First-principles data

compound & space group & method & remark & energy relative to the P3m1 phase [meV per atom] \\
\hline
ZrSSe & P21/m & PBE0 & doubtful: it includes the strain energy of another functional's geometry & -0.65 \\